Calculated properties

Within r2SCAN+rVV10, phenylphosphonic acid adsorbed on bare W(110) (1.13 nm² cell) is found to have a shortest carbon–tungsten distance, from the molecule to the surface of 2.17 angstrom, a shortest oxygen–tungsten distance, from the molecule to the surface of 2.11 angstrom, a maximum C–C bond extension Δr/r_0 in the molecule on adsorption of 7 % and a Bader net charge of the adsorbate of -1.47 e.
Sc-substituted wurtzite GaN (41.7% cation-site substitution) ((0001) film at -1% biaxial strain, one quasi-random Ga28Sc20N48 cell) was studied in r2SCAN+rVV10, where its effective coordination number of Ga equals 4.0, its d_mean(Ga), bond length equals 1.958 angstrom, its effective coordination number of Sc equals 4.0, its d_mean(Sc), bond length equals 2.070 angstrom, its effective coordination number of N equals 3.9 and its d_mean(N), bond length equals 1.997 angstrom.
Within r2SCAN+rVV10, the reaction C2H5* + H* → C2H6(g) (recombinative desorption) at two neighbouring top atoms (Ga-C2H5 and Ga-H) on H-terminated GaN(0001) apart from the reaction site (H on three top atoms in four, 1.05 nm² cell) (remark: not checked against measurements) is found to have an energy change of reaction, final state = separated products of 2.20 eV, an energy of reaction to the adsorbed products (desorption not included) of 1.96 eV and a desorption energy E_des (gaseous product) of 0.24 eV.
The reaction HfCl4 → HfCl3* + Cl* (dissociative adsorption) on pristine amorphous HfO₂ (1.19 nm² cell) was studied in rev-vdW-DF2//r2SCAN+rVV10 (remark: not checked against measurements; one patch of a glass that a learned potential made), where its final-state energy referenced to the separated reactants equals -2.20 eV and its reaction energy (from the separated reactants to the product, at the best site found) equals -3.26 eV.
the gas-phase electron-impact dissociative ionization e + MoOF → MoF⁺ + O + 2e was studied in CCSD(T)//ωB97X-D3(BJ) (remark: not checked against measurements; some of this molecule's thresholds have a large triples correction), where its thermodynamic energy threshold E_thr at 0 K equals 14.63 eV.
Within DFT-r2SCAN, V on Ta's site at the coherent twin boundary on (112) in Ta (Im-3m) (after sliding sideways from the ideal structure) is found to have a Bader charge on V at the site closest to the fault plane of 0.41 e, a d_min(V–X) at the site nearest the fault plane, X = any neighboring atom of 2.764 angstrom, a QTAIM charge of V at a site remote from the fault of 0.41 e, a shortest bond length of V in the bulk-like region away from the fault of 2.825 angstrom and a defect relaxation volume away from the fault, in the bulk-like region of -3.3 Å^3.
Within r2SCAN+rVV10, a metal–insulator–metal stack (P42/nmc Hf₀.₅Zr₀.₅O₂ (100) film, CoSi₂ (001) electrodes with Si termination, short-circuited) (8 cation planes thick, ordered alloy, clamped to the polar phase's lattice, pseudocubic indices, fourfold axis in the plane along the polar phase's long axis, fluorite-type CoSi2 strained to fit the film, abrupt single-domain model, at the wider of its two interfaces) (remark: not checked against measurements; the electrode is strained by up to 5.1%; the film didn't stay uniform, so its phase and any polarization are only the starting ones; the film reconstructed here) is found to have a d_int (last cation plane of the film to first plane of the electrode) of 2.47 angstrom, a corrugation of the electrode plane nearest the film of 0.11 angstrom, a Bader charge summed over the near half of the electrode, per interface area of 2.74 e/nm², an average net charge on the film's outermost oxygen atoms from Bader analysis of -1.49 e and a max. height of film O above the film's terminating cation layer of 0.85 angstrom.
Within CCSD(T)//ωB97X-D3(BJ), the process GeHF₃(g) + e⁻ → GeF₃(g) + H⁺(g) + 2e⁻ (remark: not checked against measurements) is found to have a thermodynamic energy threshold E_thr at 0 K of 17.33 eV.
Within r2SCAN-D4//ωB97X-D3(BJ), gaseous SiF3(NHtBu) (name: (tert-butylamino)trifluorosilane) (remark: not checked against measurements; the ion is at best metastable; a dipole-bound anion wouldn't show in this basis) is found to have an AEA of -0.66 eV.
the surface reaction BH₂OH_ads → BH₂_ads + OH_ads over Ru(0001) was studied in rev-vdW-DF2, where its transition-state B–O bond length for the bond being broken equals 2.04 angstrom, its magnitude of the TS imaginary frequency with the slab atoms held fixed equals 346 cm⁻¹, its q_ads(TS), net Bader charge equals -0.48 e and its ZPE correction to the forward barrier equals -0.05 eV.
the reaction NH3* → NH2* + H* on Mo(110) precovered with 5.3 Cl per nm² (1.12 nm² cell) was studied in harmonic transition-state theory on rev-vdW-DF2 (remark: this method missed its lab check on clean surfaces' barriers; the layer rearranges into a higher form than its reference, and a lower one may exist; any barrier to entering the layer is left out), where its log10 of the reactive sticking probability at 300 °C, assuming no blocking by the layer equals -3.0.
the gas-phase dissociative ionization e⁻ + SiH2Me → SiHMe + H⁺ + 2 e⁻ was studied in ωB97M-V//ωB97X-D3(BJ) (remark: not checked against measurements), where its thermodynamic energy threshold E_thr at 0 K equals 16.20 eV.
Within rev-vdW-DF2, VOCl₃ on the bare copper (111) surface (coverage 1.14 per nm², intact) is found to have a minimum V-Cu distance between adsorbate V and surface Cu of 2.62 angstrom.
The band of the Mo-C stretch of C bonded to Mo and O (mixed with the skeletal bend at C bonded to Mo and O; the higher in wavenumber of 2 such; one mode per cell) at the reacting site after the step Mo(CO)6 → Mo(CO)5* + CO on α-cristobalite SiO2(101) with 4.9 single silanols per nm² (1.6 nm² cell) was studied in rev-vdW-DF2 (remark: not checked against measurements; the product may have lower forms), where its IR intensity per cell with the field normal to the surface equals 0.1 km/mol.
Within DFT-r2SCAN, elemental rhodium (Rh) (Fm3̄m) (in shear on (111) along [1-10], other stresses relaxed) is found to have an initial shear modulus of 144 GPa.
Interstitial Fe in cubic BAs (F-43m) (neutral, 2 unpaired electrons, 1e20 defects/cm³) was studied in PBEsol (partly with r2SCAN force constants) + T-matrix and Boltzmann transport (remark: the same calculation in r2SCAN missed its lab check; leaves out scattering by the defect's spin or reorientation; from a small supercell, whose images affect the defect strongly), where its phonon thermal conductivity at 300 K including only the defect's force-constant perturbation and not its mass equals 180 W m-1 K-1.
a neutral Ge atom interacting with a neutral As atom in vacuum (lowest electronic state found, positive if the As end is positive) was studied in scalar-relativistic r2SCAN, where its dipole moment μ at an interatomic distance of 2 Å equals -1.00 D.
an Nb(110) substrate with a pseudomorphic Co coating was studied in RPBE (remark: the same calculation in r2SCAN+rVV10 missed its lab check on wetting), where its ΔE_f (ML 1) per atom vs. unstrained bulk metal, negative for wetting equals 0.14 eV, its energy cost per atom of growing monolayer 2 from strain-free bulk metal equals 0.44 eV, its energy cost per atom of growing monolayer 3 from strain-free bulk metal equals 0.42 eV, its energy per unit area to cover the bare substrate with one monolayer taken from the bulk metal equals 0.29 J/m2, its binding energy per atom of the first monolayer relative to free atoms (positive = bound) equals 4.21 eV and its energy per film atom to move the first monolayer from on top of the substrate to just below its top layer equals 0.20 eV.
solid Ga(C14H28NSi3)(Et)2 (C14H28NSi3 has SMILES C[Si](C)(C)[C-]([Si](C)(C)C)[Si](C)(C)c1ccccn1) (molecular crystal, space group P-1, 2 formula units per primitive cell, hypothetical packing copied from the Al analogue) was studied in rev-vdW-DF2, where its crystal density equals 1.238 g/cc.
polar orthorhombic (Pca21) HfO2 with Al on 6.25% of the cation sites and compensating vacancies on 1.56% of the O sites ((111) film at -2% biaxial strain, one quasi-random Hf30Al2O63 cell, single domain, axis 1 the long one and 3 along the polarization as counted from fluorite) was studied in DFT-r2SCAN (remark: not checked against measurements; the polar phase is strongly distorted), where its piezoelectric modulus d33,f of a laterally clamped film along the surface normal equals -5.14 pm/V.
one H atom captured in an O vacancy in a-InGaZnO_x (In:Ga:Zn = 1:1:2) (mean over sites) was studied in HSE06 (relaxed in HSE06) + transition-state theory with r2SCAN prefactors (remark: a learned potential made the glass; not checked against measurements), where its log10(rate/s⁻¹) at T = 100 °C, hydroxyl formation from H bound to metal, lowest-barrier hop, defect charge +1 equals -2.0, its log10(rate/s⁻¹) at T = 250 °C, hydroxyl formation from H bound to metal, lowest-barrier hop, defect charge +1 equals 2.3 and its log10(rate/s⁻¹) at T = 400 °C, hydroxyl formation from H bound to metal, lowest-barrier hop, defect charge +1 equals 4.8.
Within LAK, ZrCoP (Pnma) (r2SCAN structure, axes b < a < c) is found to have a ballistic conductance per unit area across the (111) plane of 0.0696 ×10¹⁵ S/m².
the gas-phase DEA reaction FeF₃ + e⁻ → FeF₂⁻ + F was studied in B2GP-PLYP-D3(BJ)//ωB97X-D3(BJ) (remark: not checked against measurements; spin-contaminated), where its thermodynamic energy threshold E_thr at 0 K equals 2.14 eV.
H₃PO₄-mediated Si–O bond hydrolysis in SiF₃–OSiH₃ (SiO₂ cluster model) in water (3 further explicit waters, etchant at 1 mol/L, associative path) was studied in PBE0-D3(BJ)/SMD//B3LYP-D4 (remark: this method missed its lab check; the change with temperature is unreliable), where its log10 of the pseudo-first-order Eyring rate constant per bond in s⁻¹ at 80 °C and 1 mol/L etchant equals 4.2 and its log10 of the pseudo-first-order Eyring rate constant per bond in s⁻¹ at 160 °C and 1 mol/L etchant equals 4.0.